crystal  symmetry  functional  remark  softest optical mode frequency at q = 0 (negative if unstable) [cm^-1]
Nb6As5P  P-62m, #189  DFT-PBEsol  -  133.2
TiNiIrSn  I-4m2  DFT-r2SCAN  doubtful: differences from other cells or methods may come from unequal k-meshes, smearings or other settings  125.8